First-principles data

reaction Nb(Cp)* + H* → Nb* + CpH* on Si-terminated NbSi2(10-12) by rev-vdW-DF2 (remark: this method puts whole depositions too far uphill; the surface itself rearranges) → reaction energy (each species adsorbed separately) 2.09 eV
H-covered InP(001)-2×2, neutral Si atom on In's site, one H on each dimer, 1.39 nm² cell by RPBE//r²SCAN+rVV10 (remark: r2SCAN+rVV10 missed its lab check) → segregation energy from the tenth atomic layer to the second atomic layer (negative if favourable) -0.27 eV, segregation energy from the tenth atomic layer to the fourth atomic layer (negative if favourable) -0.52 eV, segregation energy from the tenth atomic layer to the sixth atomic layer (negative if favourable) -0.14 eV, segregation energy from the tenth atomic layer to the eighth atomic layer (negative if favourable) -0.08 eV
Rh(211): cyclo[CH2CH2CHCHCH2CHCHCH]* → cyclo[CCH2CH2CHCHCH2CHCH]* + H* by optB88-vdW//rev-vdW-DF2 (remark: the same calculation in rev-vdW-DF2 missed its lab check) → activation barrier from the adsorbed reactant 0.50 eV
transition state for the gas-phase silylation reaction RhCl3 + SiH4 → Rh(SiH3)Cl2 + HCl, triplet path by ωB97X-D3(BJ) → net spin population on the first reactant's atoms 2.04
zincite (zinc(II) oxide), Mg–vacancy complex (Mg_Zn–V_Zn), charge +1, spin 3/2, about Cs symmetry, nucleus: O with 2 Zn at 1.91 Å and 1 Mg at 1.92 Å, 3.44 Å from the atom with the most spin by HSE06 → principal ¹⁷O hyperfine value (smallest in size) -0.56 MHz, principal ¹⁷O hyperfine value (middle in size) -0.70 MHz, principal ¹⁷O hyperfine value (largest in size) -19.3 MHz, core-polarization part of the isotropic ¹⁷O hyperfine coupling 6.08 MHz
single Fe atom on suspended single-layer 1H-WSe2 with one V_Se in the top face by RPBE on r²SCAN+rVV10 geometries (remark: the same calculation in r2SCAN+rVV10 missed its lab check) → binding energy (at its deepest site, against the free atom, positive if bound) 2.96 eV, energy relative to the free atom (at the transition state for passing through) -0.15 eV, energy relative to an adatom on the pristine sheet (at its deepest site) -2.13 eV, energy relative to an adatom on the pristine sheet (at the transition state for passing through) 0.68 eV
H-terminated 4H-SiC(000-1) with bilayer steps, reaction SiH2(g) + H* → SiH3* (insertion in a surface bond) at a surface Si atom at a step's edge, 2.62 nm² cell by transition-state theory on r²SCAN+rVV10 (remark: not checked against measurements) → log10 of the rate constant of crossing the barrier in s⁻¹ (from the adsorbed state, 1100 °C) 12.0, log10 of the rate constant of crossing the barrier in s⁻¹ (from the adsorbed state, 1350 °C) 12.1, log10 of the rate constant of crossing the barrier in s⁻¹ (from the adsorbed state, 1600 °C) 12.2
magnesium- and hafnium-codoped wurtzite AlN, with 4.17% and 4.17% of cation sites occupied, respectively, stress-free, one quasi-random Al44Mg2Hf2N48 cell, uniform polarization reversal through the layered hexagonal structure by LDA (remark: not checked against measurements) → switching barrier 156.6 meV per formula unit, energy of the reversed state relative to the start, with the dopants left in place 2.5 meV per formula unit, spontaneous polarization (half the charge switched along c) 131.3 μC/cm²
Zr(NMe2)4 adsorbed on Ru(0001), with a full layer of H in fcc hollows, coverage 0.99 per nm², intact by r²SCAN+rVV10 (remark: partly dissociated, with a bond stretched by over 18%; a bond of the surface opens) → shortest bond from adsorbate Zr to surface Ru 3.17 Å, shortest bond from adsorbate N to surface H 1.03 Å, largest change in Zr-N bond length on adsorption 0.503 Å, largest change in C-N bond length on adsorption 0.028 Å, largest change in C-H bond length on adsorption -0.010 Å
amorphous TiO2, one He atom, at one cell's lowest site, centred 2.32 Å from the nearest atom of the undisturbed glass, closest contact He to O 2.40 Å, at rest by r²SCAN+rVV10 (remark: a learned potential made the glass) → harmonic wavenumber of the guest with the glass held still (highest mode) 350 cm-1, harmonic wavenumber of the guest with the glass held still (2nd highest mode) 280 cm-1, harmonic wavenumber of the guest with the glass held still (3rd highest mode) 190 cm-1
unsupported 8-cation-layer (110) slab cleaved from ferroelectric o-HfO2 (Pca21), polar axis c, with 3 × (O replaced by NH) on each face per 36 Å² cell by HSE06 on r²SCAN+rVV10 geometries (remark: not checked against measurements; sensitive to the arrangement of H; the k-mesh can miss a band edge) → ionisation energy (mean of both faces) 5.92 eV, electron affinity (mean of both faces) 1.38 eV, calculated band gap (counting any surface states) 4.54 eV
surface reaction Al(CH3)ClF* → Al(CH3)Cl* + F* on the Al-terminated γ-TiAl(110) surface by RPBE//rev-vdW-DF2 (remark: this method puts whole depositions too far uphill) → reaction energy (each species adsorbed separately) 0.41 eV
F⁻ production by DEA to gas-phase TiF2Cl2 with TiFCl2 as the neutral fragment by PBE0-D3(BJ)//ωB97X-D3(BJ) (remark: not checked against measurements) → thermochemical threshold energy at 0 K 2.16 eV
Mo(PF3)3 adsorbed on Si-terminated Mo3Si(110) by rev-vdW-DF2 (remark: this method missed its lab check) → formation energy (against Mo(s), HF(g), PH3(g) and H2(g)) -7.48 eV
CF3* dissociation to CF2* + F* at the (110) surface of tungsten by rev-vdW-DF2 (remark: this method missed its lab check; further bonds break past the saddle) → activation barrier from the adsorbed reactant 0.03 eV
Te at the Σ9 (221)[1-10] symmetric tilt grain boundary in fcc Ag, one solute atom per 0.76 nm² by r2SCAN (remark: not checked against measurements) → free-surface segregation energy from a substitutional site in bulk Ag (negative if bound) (solute at its most stable site on either fracture surface) -1.70 eV
bare NiO(100), etch step Cl2(g) → 2 Cl (each on 1 Ni) (Cl2 breaking its Cl-Cl bond), 1.38 nm² cell by r²SCAN+rVV10 (remark: no Hubbard U) → zero-point correction to the reaction energy (from the separated reactants to the product) 0.01 eV
gaseous tris(dimethylamido)gallium (Ga(NMe2)3), N atom (bonded to 2 C and Ga; one of 3 alike), isolated molecule by PBEsol ΔSCF on r²SCAN+rVV10 geometries (remark: its lab check passed, but lacked some of these elements) → core-level N 1s binding energy (from the vacuum level, calibrated to one measured line) 403.71 eV, core-level N 1s binding-energy shift (relative to N bonded to 3 H in gaseous NH3) -1.81 eV
Sc-doped tetragonal (P42/nmc) ZrO2 with Sc on 12.5% of cation sites and compensating vacancies on 3.12% of O sites, stress-free, one quasi-random Zr28Sc4O62 cell by HSE06 (remark: not checked against measurements) → calculated band gap (counting any defect levels) 5.60 eV
GeH4 on β-Si3N4(0001) with surface coverages of 6.0 OH/nm² and 6.0 NH/nm², coverage 0.67 per nm², intact by ωB97M-V//r²SCAN+rVV10 (remark: not checked against measurements; the surface is metastable, as it has a lower form) → adsorption energy (negative if bound) -0.31 eV
clean TiN(100) surface, ordered monolayer of the carboxylic acid C3H6O2 (R-COOH → RCOO* + ½ H2, R = ethyl), 4.48 molecules per nm², 2 per cell by rev-vdW-DF2 (remark: this kind of calculation missed its lab check; such changes were mostly too negative) → change in work function on coating 0.11 eV
Al in Fm-3m, Au on Al's site at the intrinsic stacking fault on (111) by r²SCAN (VASP) → Bader charge of Au (on the site nearest the fault plane) -2.3 e, shortest Au-Al distance (on the site nearest the fault plane) 2.774 Å, displacement of Au off its site (on the site nearest the fault plane) 0.09 Å, Bader charge of Au (far from the fault) -2.4 e, shortest Au-Al distance (far from the fault) 2.824 Å, displacement of Au off its site (far from the fault) 0.00 Å
amorphous 5:1:6 indium-gallium-zinc oxide, O atom (neighbours Zn at 1.95 Å (which has 4 O), Zn at 1.98 Å (4 O), Zn at 1.99 Å (3 O), Zn at 2.00 Å (4 O); 2.34 Å from the defect) at an O vacancy (charge 0; the missing O was bonded to 1 In and 3 Zn; nearest metals In at 1.5 Å, Zn at 1.8 Å, Zn at 1.9 Å, Zn at 2.6 Å and Zn at 3.0 Å) by r²SCAN with a full core hole (remark: such values missed their lab check; a learned potential made the glass) → shift of the onset of the O K-edge absorption (relative to the same atom without the defect) -0.05 eV, shift of the centroid of the O K-edge absorption (relative to the same atom without the defect) -0.40 eV
non-crystalline In-Zn oxide of metal composition In:Zn = 1:1, O atom (bonded to 2 In and 2 Zn; 3.16 Å from the defect) at interstitial H (charge -1; as a hydroxyl; nearest metals Zn at 2.5 Å, In at 2.6 Å, In at 2.7 Å, Zn at 2.8 Å and In at 2.8 Å) by HSE06 on r²SCAN geometries (remark: such values missed their lab check; a learned potential made the glass; it may ionize in a larger cell; metals trap two of the electrons, and in HSE06 such forms are almost never as stable as charge +1; includes a lasting rearrangement of the glass) → quadrupole coupling C_Q of ¹⁷O 2.48 MHz